DFT-PBE run on α-Ga2O3 (space group R-3c), (0001) surface, 9.0 Å film (remark: doubtful: it includes the strain energy of another functional's geometry) finished: surface energy = 0.98 J m⁻²
WC run on PtPd2 (space group I4/mmm), (001) surface, 17.8 Å film (remark: doubtful: it includes the strain energy of another functional's geometry) finished: surface energy = 1.91 J m⁻²
PET-OMat-S (machine-learned potential) run on Li2PdAl intermetallic (space group F-43m), (110) facet, 6.5 Å thick finished: surface energy = 0.90 J m⁻²
MACE-MPA-0 (machine-learned potential) run on chlorargyrite (silver chloride), (001) facet, 16.6 Å thick finished: surface energy = 0.14 J m⁻²
DFT-PBEsol run on WMoC2 (space group P-3m1), (10-10) surface, 10.1 Å film (remark: doubtful: it includes the strain energy of another functional's geometry) finished: surface energy = 2.63 J m⁻²
PET-MAD-S 1.6 (machine-learned potential) run on InScZnO4 (space group R3m), (11-20) surface, 8.5 Å film finished: surface energy = 1.24 J m⁻²
PET-OMat-S (machine-learned potential) run on iron palladium(10-10) surface (space group P63/mmc), 6.9 Å thick finished: surface energy = 1.55 J m⁻²
PET-OMat-S (machine-learned potential) run on InAl2Sb3 (indium aluminum antimonide) (space group Imm2), (100) facet, 4.4 Å thick finished: surface energy = 0.39 J m⁻²
WC run on CaSb2 (space group P21/m), (010) surface, 10.7 Å film (remark: doubtful) finished: surface energy = 0.70 J m⁻²
DFT-PBEsol run on WMo2Si6 (tungsten molybdenum silicide) (space group C222), (001) facet, 13.2 Å thick finished: surface energy = 2.22 J m⁻²
DFT-PBE run on ordered Mg0.5Zn0.5O(11-20) surface (space group R3m), 4.9 Å thick finished: surface energy = 1.11 J m⁻²
MACE-MPA-0 (machine-learned potential) run on AlNTi2 MAX phase(11-20) surface, 4.4 Å thick finished: surface energy = 2.17 J m⁻²
PET-OMat-S (machine-learned potential) run on AlBMo MAB phase(001) surface, 6.2 Å thick finished: surface energy = 2.65 J m⁻²
DFT-PBEsol run on NbPt2 intermetallic (space group Immm), (001) facet, 12.7 Å thick finished: surface energy = 2.59 J m⁻²
DFT-PBEsol run on ordered Cd0.5Zn0.5Te(110) surface (space group I-42d), 6.7 Å thick finished: surface energy = 0.33 J m⁻²
revPBE run on hafnium silicate(100) surface (space group Pmn21), 7.5 Å thick (remark: doubtful: it includes the strain energy of another functional's geometry) finished: surface energy = 0.89 J m⁻²